alpha-Al2O3 [R-3c], N on O's site next to Si on Al's site, charge -1, spin 1/2, about C1 symmetry, nucleus: Al with 5 O at 1.87 to 2.01 Å and 1 N at 1.92 Å, 3.25 Å from the atom with the most spin by DD-PBE0 on HSE06 geometries (remark: this charge is never the stable one; the isotropic part lacks core polarization) -> ²⁷Al isotropic hyperfine coupling constant 18.4 MHz, axial part b of the aluminum-27 hyperfine interaction (A∥ = A_iso + 2b) 1.01 MHz
HfB2 [P6/mmm], vacancy-mediated niobium diffusion, on Hf's site, paired with a vacancy of Hf by RPBE on r²SCAN geometries (remark: the same calculation in r2SCAN missed its lab check; may not be converged with the cell's size) -> activation energy for diffusion with a frozen-in vacancy concentration 6.49 eV
amorphous InZnO_x (In/Zn = 2/1), In atom (bonded to 6 O and 1 H; to 6 O without the defect; 2.06 Å from the defect) at an O vacancy with one H 2.7 Å away (charge -1; as H on metal; the missing O was bonded to 3 In and 1 Zn; the metals nearest to the vacant site are In at 1.5 Å, In at 2.1 Å, Zn at 2.2 Å, In at 2.4 Å and In at 3.7 Å) by HSE06 on r²SCAN geometries (remark: such values missed their lab check, which had only other elements; a learned potential made the glass; it may ionize in a larger cell; metals trap two of the electrons, and in HSE06 such forms are almost never as stable as charge +1) -> QCC C_Q for In-115 -177 MHz
OsAl [Pm-3m], vacancy-mediated silver diffusion, on Al's site, paired with a vacancy of Al by RPBE on r²SCAN geometries (remark: not checked against measurements; in the lowest pair an atom of Os has filled the Al vacancy and left its own site empty) -> vacancy–solute binding energy, positive for attraction 0.65 eV
unsaturated Ge bond with Ge_2Si back-bonds near the SiO2/Si0.25Ge0.75(001) interface, Si0.25Ge0.75 being strain-free, 0.5 Å into the Si0.25Ge0.75 from interface 2, total charge +1, reaction: Ge-H → bare Ge + H in a nearby bond by r²SCAN (remark: one path at one site in one model; the products have a lower arrangement; only H's modes are counted; the same calculation in HSE06 missed its lab check) -> zero-point energy contribution to the forward reaction barrier for hydrogen (¹H) -0.063 eV, ZPE correction to Ea,fwd with D in place of H -0.044 eV, zero-point energy correction to the reverse barrier for hydrogen -0.076 eV, ZPVE correction to the reverse reaction barrier with D -0.054 eV, ZPE correction to the reaction energy (H) 0.013 eV, ZPE correction to the reaction energy (D) 0.009 eV
the reaction I2* → 2 I* on Si-terminated MnP-type RhSi(011) (axes b < a < c) precovered with 8.8 Cl per nm², 1.58 nm² cell by r²SCAN+rVV10//rev-vdW-DF2 (remark: the same calculation in rev-vdW-DF2 missed its lab check on clean surfaces' barriers; the saddle has no imaginary mode on a rigid slab) -> reaction barrier measured from the adsorbed reactant 0.57 eV, transition-state energy relative to the separately adsorbed products 2.03 eV
gas-phase reaction Ta(CH3)2(NH2)Cl2 + NH3 → Ta(CH3)(NH2)2Cl2 + CH4 by transition-state theory with Eckart tunneling on ωB97M-V//ωB97X-D3(BJ) (remark: this method missed its lab check on rates) -> log10 of the bimolecular rate constant in cm³/(molecule·s) at 100 °C (high-pressure limit) -21.8, log10 of the bimolecular rate constant in cm³/(molecule·s) at 200 °C (high-pressure limit) -20.3, log10 of the bimolecular rate constant in cm³/(molecule·s) at 300 °C (high-pressure limit) -19.2, log10 of the bimolecular rate constant in cm³/(molecule·s) at 400 °C (high-pressure limit) -18.3
initially bare CoSi2(111), ending in a Si-Co-Si trilayer, after adsorbing 16.4 O per nm², removal of one surface atom as CoO(g), 1.10 nm² cell by RPBE//r²SCAN+rVV10 (remark: not checked against measurements; a rebuilt layer, which a real surface needn't reach; an upper bound; r2SCAN+rVV10's magnetism here may be an artefact; the slab may be too thin) -> energy of removal at the most favourable site found, using surface ligands where any are needed 7.56 eV